First-principles data

Ba2La4Bi3N2 (No. 139); r²SCAN+rVV10; n(Bi 6s) per atom summed over filled states: 1.7; occupied Bi 6s band center relative to the Fermi level: -10.59 eV; n(Bi 6p) per atom summed over filled states: 4.1; occupied Bi 6p band center relative to the Fermi level: -2.08 eV; n(N 2p) per atom summed over filled states: 4.0; occupied N 2p band center relative to the Fermi level: -2.43 eV
Na2PdIn2O6 (C2/m); DFT (r2SCAN); n(O 2p) per atom summed over filled states: 4.9; centre of gravity of the occupied O 2p states with respect to the top of the valence band: -2.15 eV
LaRh3Pd2 (No. 191); DFT (r2SCAN); n(La 5d) per atom summed over filled states: 2.0; occupied La 5d band center relative to the Fermi level: -2.54 eV; n(La 4f) per atom summed over filled states: 0.2; occupied La 4f band center relative to the Fermi level: -1.94 eV; n(Rh 4d) per atom summed over filled states: 8.2; occupied Rh 4d band center relative to the Fermi level: -2.26 eV
CuFeAtO6 (P42nm); r²SCAN+U; n(Cu 3d) per atom summed over filled states: 8.9; occupied Cu 3d band center relative to the Fermi level: -5.05 eV; n(Fe 3d) per atom summed over filled states: 5.6; occupied Fe 3d band center relative to the Fermi level: -6.26 eV; n(At 6p) per atom summed over filled states: 1.7; occupied At 6p band center relative to the Fermi level: -6.40 eV
YbUPo4 (Imm2); r²SCAN+rVV10; n(U 5f) per atom summed over filled states: 2.9; occupied U 5f band center relative to the Fermi level: -0.74 eV; n(Po 6p) per atom summed over filled states: 4.2; occupied Po 6p band center relative to the Fermi level: -2.26 eV
BaAg2Zn4 (No. 139); DFT (r2SCAN); n(Ba 5p) per atom summed over filled states: 6.0; occupied Ba 5p band center relative to the Fermi level: -13.54 eV; n(Ag 4d) per atom summed over filled states: 9.9; occupied Ag 4d band center relative to the Fermi level: -4.84 eV; n(Zn 3d) per atom summed over filled states: 10; occupied Zn 3d band center relative to the Fermi level: -7.49 eV
CsTaSiS5 (No. 2); r²SCAN+rVV10; n(Cs 5p) per atom summed over filled states: 6.0; centre of gravity of the occupied Cs 5p states with respect to the top of the valence band: -7.16 eV; n(Ta 5d) per atom summed over filled states: 3.5; n(Si 3p) per atom summed over filled states: 2.2; n(S 3p) per atom summed over filled states: 4.6; centre of gravity of the occupied S 3p states with respect to the top of the valence band: -2.12 eV
BaRuGe3 (I4mm); DFT (r2SCAN); n(Ba 5p) per atom summed over filled states: 5.9; occupied Ba 5p band center relative to the Fermi level: -12.92 eV; n(Ru 4d) per atom summed over filled states: 7.5; occupied Ru 4d band center relative to the Fermi level: -2.02 eV; n(Ge 4s) per atom summed over filled states: 1.5; occupied Ge 4s band center relative to the Fermi level: -8.08 eV
HfTiIr6 (No. 123); DFT (r2SCAN); n(Hf 5d) per atom summed over filled states: 3.1; occupied Hf 5d band center relative to the Fermi level: -3.34 eV; n(Ti 3d) per atom summed over filled states: 2.8; occupied Ti 3d band center relative to the Fermi level: -2.56 eV; n(Ir 5d) per atom summed over filled states: 7.9; occupied Ir 5d band center relative to the Fermi level: -3.18 eV
SrGaSnH (No. 156); DFT (r2SCAN); n(Ga 4s) per atom summed over filled states: 1.1; centre of gravity of the occupied Ga 4s states with respect to the top of the valence band: -7.39 eV; n(Ga 4p) per atom summed over filled states: 2.4; centre of gravity of the occupied Ga 4p states with respect to the top of the valence band: -3.65 eV; n(Sn 5s) per atom summed over filled states: 1.3; centre of gravity of the occupied Sn 5s states with respect to the top of the valence band: -7.50 eV
Zr12ZnAl3 (P4/mmm); DFT (r2SCAN); n(Zr 4d) per atom summed over filled states: 3.2; occupied Zr 4d band center relative to the Fermi level: -1.47 eV; n(Zn 3d) per atom summed over filled states: 9.9; occupied Zn 3d band center relative to the Fermi level: -6.78 eV; n(Al 3p) per atom summed over filled states: 2.4; occupied Al 3p band center relative to the Fermi level: -2.23 eV
Ti8TaNb2 (No. 12); DFT (r2SCAN); n(Ti 3d) per atom summed over filled states: 2.9; occupied Ti 3d band center relative to the Fermi level: -1.22 eV; n(Ta 5d) per atom summed over filled states: 4.2; occupied Ta 5d band center relative to the Fermi level: -1.58 eV; n(Nb 4d) per atom summed over filled states: 4.6; occupied Nb 4d band center relative to the Fermi level: -1.49 eV